Simulation summary

We ran ωB97M-V/SMD//B3LYP-D4 on the aqueous-phase Ge–Ge cleavage reaction of GeH₂(GeH₃)-GeH₃ (a cluster model for Ge) with F⁻ (6 extra explicit H2O, [etchant] = 1 M, direct, adduct-free alternative to the lowest pathway found) (remark: this method missed its lab check; rough, as a constrained structure stands in for a saddle; ωB97M-V's barriers for Ge and SiGe are far above those from measured etch rates) and found that its ΔG‡ at 25 °C (maximum rise in G from the reactants or any prior minimum) is 149.4 kJ/mol.

When the reaction of HF with Hf(OH)₃–OHf(OH)₃ (model compound for HfO₂) that cleaves the Hf–O linkage in aqueous solution (4 additional explicit water molecules, 1 M etchant, alternative to the lowest pathway found, incoming group binds to the metal first) is calculated with LC-ωPBE-D3(BJ)/SMD//B3LYP-D4 (remark: this method missed its lab check; the metal has fewer neighbors than in many solids, so may react far more easily than its film; the metal may hold too few waters; ωB97M-V's barriers on metals are below measured ones; forms with a further bridge, which can be much lower, were left out), the ΔG‡ at 25 °C (maximum rise in G from the reactants or any prior minimum) is 59.1 kJ/mol.

When the reaction of H₃PO₄ with GeH₂(OH)–SeGeH₃ (model compound for GeSe) that cleaves the Ge–Se linkage in aqueous solution (with 3 extra water molecules treated explicitly, 1 mol L⁻¹ etchant, direct pathway involving no adduct) is calculated with r²SCAN-D4/SMD//B3LYP-D4 (remark: this method missed its lab check; rough, as its top isn't a saddle), the ΔG‡ at 25 °C (maximum rise in G from the reactants or any prior minimum) is 73.4 kJ/mol and the log10 of the Eyring rate constant per bond (s⁻¹) at 25 °C and 1 M etchant is -0.1.

When In–As bond oxidation in In(OH)₂(H₂O)-AsH₂ (InAs cluster model) by aqueous H₂O₂ (1 further explicit water, etchant at 1 mol/L, an alternative to the lowest path found, multistep oxidation) is calculated with ωB97M-V/SMD//B3LYP-D4 (remark: this method missed its lab check; probably too high, as this functional overestimates saddles with a long O-O bond; the metal has fewer neighbors than in many solids, so may react far more easily than its film; the metal may hold too few waters; ωB97M-V's barriers on metals are below measured ones), the ΔG‡ at 25 °C (maximum rise in G from the reactants or any prior minimum) is 122.0 kJ/mol.

When Si–N bond cleavage in water of the SiON model cluster Si(OSiH₃)(NH₂)₂–NHSiH₃ by two equivalents of HF (microsolvated by 3 additional H2O, c(preassociated etchant) = 1 mol/L, associative path) is calculated with ωB97M-V/SMD//B3LYP-D4 (remark: this method missed its lab check; probably overstates the barrier, as another protonated group would leave first; another path, with a much lower barrier, may be taken instead; ωB97M-V's Si-N barriers are far below those from measured etch rates), the ΔG‡ at 25 °C (maximum rise in G from the reactants or any prior minimum) is 25.1 kJ/mol and the per-bond log10 TST rate (rate in s⁻¹) for 1 M preassociated etchant at T = 25 °C is 8.4.

When the aqueous Si(OH)F₂-OSiH₃ + F⁻ reaction (Si–O cleavage, SiO₂ cluster model) (4 additional explicit waters, etchant concentration 1 mol/L, associative mechanism, alternative to the lowest-energy path located) is calculated with PBE0-D3(BJ)/SMD//B3LYP-D4 (remark: this method missed its lab check; the vibrations don't confirm a saddle), the ΔG‡ at 25 °C (maximum rise in G from the reactants or any prior minimum) is 62.6 kJ/mol.

When the wet-etch step in which aqueous F⁻ with NH₄⁺ cleaves the Si-Si bond of SiH(OH)₂-SiH₃ (cluster model of Si) (associative route in 1 M pre-associated etchant with 3 extra explicit solvent waters, an alternative to the lowest-lying route located) is calculated with LC-ωPBE-D3(BJ)/SMD//B3LYP-D4 (remark: this method missed its lab check), the ΔG‡ at 25 °C (maximum rise in G from the reactants or any prior minimum) is 75.0 kJ/mol.

We ran ωB97M-V/SMD//B3LYP-D4 on Si-O scission by H₃PO₄(aq) in SiF₃-OGa(OH)₂(H₂O) (Ga silicate cluster) (3 added explicit waters, c(etchant) = 1 mol/L, along the associative path) (remark: this method missed its lab check; the metal has fewer neighbors than in many solids, so may react far more easily than its film; the metal may hold too few waters; forms with a further bridge, which can be much lower, were left out) and found that its ΔG‡ at 25 °C (maximum rise in G from the reactants or any prior minimum) is 41.0 kJ/mol and its log10 of the Eyring rate constant per bond (s⁻¹) at 25 °C and 1 M etchant is 5.6.

When Ta–N bond scission by H₃PO₄(aq) in the TaO(OH)₂-NHTaO(OH)₂ cluster model of an oxidized Ta nitride surface (3 additional explicit water molecules, 1 M etchant, alternative to the lowest pathway found, incoming group binds to the metal first) is calculated with ωB97M-V/C-PCM//B3LYP-D4 (remark: this method missed its lab check; the metal has fewer neighbors than in many solids, so may react far more easily than its film; the metal may hold too few waters; ωB97M-V's barriers on metals are below measured ones; forms with a further bridge, which can be much lower, were left out), the ΔG‡ at 25 °C (maximum rise in G from the reactants or any prior minimum) is 75.6 kJ/mol.

We ran PBE0-D3(BJ)/SMD//B3LYP-D4 on the reaction of HF with Si(GeH₃)(SiH₃)(OH)–GeH₃ (model compound for SiGe) that cleaves the Si–Ge linkage in aqueous solution (3 additional explicit waters, etchant concentration 1 mol/L, associative mechanism, alternative to the lowest-energy path located) (remark: this method missed its lab check; rough, as a constrained structure stands in for a saddle; ωB97M-V's barriers for Ge and SiGe are far above those from measured etch rates) and found that its ΔG‡ at 25 °C (maximum rise in G from the reactants or any prior minimum) is 79.6 kJ/mol.

We ran ωB97M-V/C-PCM//B3LYP-D4 on the aqueous cleavage of the Ge-Ge bond of GeH3-GeH3 (a cluster model of germanium) by water (helped by H3PO4) (with 3 extra water molecules treated explicitly, 1 mol L⁻¹ etchant, direct pathway involving no adduct) (remark: this method missed its lab check; ωB97M-V's barriers for Ge and SiGe are far above those from measured etch rates) and found that its ΔG‡ at 25 °C (maximum rise in G from the reactants or any prior minimum) is 195.9 kJ/mol and its log10 of the Eyring rate constant per bond (s⁻¹) at 25 °C and 1 M etchant is -21.5.

We ran ωB97M-V/SMD//B3LYP-D4 on hydrolytic cleavage of the tungsten–oxygen bond of the WO₃ model compound WO₂(OH)-OWO₂OH by H2O in an aqueous medium (extra explicit H2O: 4, medium: pure water, reaction: hydrolysis) (remark: this method missed its lab check; the metal has fewer neighbors than in many solids, so may react far more easily than its film; the metal may hold too few waters; ωB97M-V's barriers on metals are below measured ones; forms with a further bridge, which can be much lower, were left out) and found that its ΔG‡ at 25 °C (maximum rise in G from the reactants or any prior minimum) is 43.0 kJ/mol and its log10(k_Eyring/s⁻¹) per bond at 25 °C in pure water is 5.3.

When the GeH₂(GeH₃)-GeH₃ + H₂O₂ reaction in water (Ge–Ge bond oxidation, Ge cluster model) (single-step oxidation, etchant concentration 1 mol L⁻¹, no added explicit H2O) is calculated with ωB97M-V/C-PCM//B3LYP-D4 (remark: this method missed its lab check; a closed shell was kept, though an open one is lower; B3LYP-D4 and ωB97M-V disagree, so the saddle may be misplaced; probably too high, as this functional overestimates saddles with a long O-O bond; ωB97M-V's barriers for Ge and SiGe are far above those from measured etch rates), the ΔG‡ at 25 °C (maximum rise in G from the reactants or any prior minimum) is 193.5 kJ/mol and the log10 of the Eyring rate constant per bond (s⁻¹) at 25 °C and 1 M etchant is -21.1.

When Si–O bond cleavage in SiF₃-OSi(OH)₃ (a cluster model of SiO₂) by H₃PO₄ together with H₃O⁺ in aqueous solution (associative route in 1 M pre-associated etchant with 3 extra explicit solvent waters, an alternative to the lowest-lying route located) is calculated with r²SCAN-D4/SMD//B3LYP-D4 (remark: this method missed its lab check), the ΔG‡ at 25 °C (maximum rise in G from the reactants or any prior minimum) is 54.7 kJ/mol.

We ran PBE0-D3(BJ)/SMD//B3LYP-D4 on the aqueous cleavage of the Si-O bond of Si(CH2Cl)(CH3)2-OSiH3 (a cluster model of a silylated oxide or low-k film) by water (helped by H3PO4) (3 further explicit waters, etchant at 1 mol/L, direct path with no adduct) (remark: this method missed its lab check) and found that its ΔG‡ at 25 °C (maximum rise in G from the reactants or any prior minimum) is 104.9 kJ/mol and its log10 of the Eyring rate constant per bond (s⁻¹) at 25 °C and 1 M etchant is -5.6.

We ran ωB97M-V/C-PCM//B3LYP-D4 on the oxidation by aqueous H₂O₂ plus HF of the Si-Si back bond of SiH₂-Si on an edge of an H-capped Si10 cluster ((100) model) (3 extra explicit H2O, preassociated etchant at 1 mol/L, concerted oxidation) (remark: this method missed its lab check) and found that its ΔG‡ at 25 °C (maximum rise in G from the reactants or any prior minimum) is 136.9 kJ/mol and its per-bond log10 TST rate (rate in s⁻¹) for 1 M preassociated etchant at T = 25 °C is -11.2.